Calculated properties

* tetragonal Ti2TcB2 [P4/mbm]: isotropic Eliashberg theory in r2SCAN T$_{c}$ obtained from the isotropic Eliashberg equations with the r²SCAN functional 0.0 K
* Cs$_{4}$SnSiP$_{4}$ [C2]: DD-r2SCANH with spin-orbit coupling theoretical E$_{gap}$ 2.34 eV
* Ag$_{3}$O [P6$_{3}$22]: r2SCAN meta-GGA total magnetic moment per atom 0.00 μB per atom
* ordered Hg$_{0.5}$Cd$_{0.5}$I$_{2}$ [C2/m]: derived from a calculation of effective masses (r2SCAN on HSE06+D3's structure, without spin-orbit coupling) average in-plane hole effective mass (r2SCAN) 1.19 m_0
* Mg$_{2}$Zr$_{2}$C [P$\bar{3}$m1]: DFT (PBEsol) ρ$_{el}$-ph (T = 300 K, lowest-resistivity direction) 20.67 μΩ-cm, ratio of the largest to the smallest principal resistivity 2.49, ρ$_{ph}$(77 K) from Ziman's resistivity formula 3.22 μΩ-cm, phonon-limited temperature coefficient of resistivity α (300 K) 0.39 % per K, electron momentum relaxation time at 300 K (Drude model) 16.4 fs, plasma frequency (PBEsol) 3.40 eV
* beta-Hg(IO$_{3}$)$_{2}$: r2SCAN meta-GGA static dielectric constant ε$_{0}$ 10.4
* Ti2Ir2AlB2 [Cmmm]: DFT (PBEsol) ρ$_{el}$-ph (T = 300 K, lowest-resistivity direction) 5.58 μΩ-cm, ratio of the largest to the smallest principal resistivity 32.74, ρ(300 K) for 8 nm × 8 nm wire 8.5 μΩ-cm
* Tl$_{2}$BaMo$_{2}$O$_{8}$ [R$\bar{3}$m]: r2SCAN meta-GGA formation energy per atom -2.17 eV per atom
* Be$_{2}$SnF$_{6}$ [C2]: r2SCAN+rVV10 formation energy per atom -3.14 eV per atom
* HfTiSi [I4/mmm]: DFT (PBEsol) average volume per atom 16.7 A^3/atom
* Tl$_{3}$TaO$_{4}$ [Imm2]: r2SCAN+rVV10 largest Brillouin scattering figure of merit n⁷p²/ρv 899.8 10⁻⁹ m² s/kg, orientation-averaged dn/dp 47.17 10⁻³ per GPa, maximum stress-optic constant C 54.7 per TPa, largest longitudinal-mode acousto-optic figure of merit 244.67 10⁻¹⁵ s³/kg
* Sr$_{3}$O$_{2}$(O$_{2}$) [C2/m]: r2SCAN meta-GGA high-frequency relative permittivity 3.41, frequency of the lowest-lying optic mode at the zone centre -40 cm⁻¹, maximum phonon frequency ω$_{max}$ at Γ (with NAC) 989 cm⁻¹
* Hf$_{2}$Au$_{2}$GaAl [P$\bar{4}$m2]: HSE06 hybrid DFT theoretical smallest direct gap 0.91 eV, mass per unit volume 11.56 g/cc, decomposition energy ΔE$_{d}$ (compound minus competing phases) 36 meV per atom
* NbOBr2 [C2]: perturbation theory for the dielectric response (r2SCAN) ε$_{∞}$ (polaron model input) 5.43
* Zn$_{4}$PTe$_{2}$I [I$\bar{4}$]: DD-RSH-CAM with spin-orbit coupling theoretical E$_{gap}$ 2.67 eV
* ScOBr [Pmmn]: r2SCAN+D4 static dielectric constant ε$_{0}$ 8.8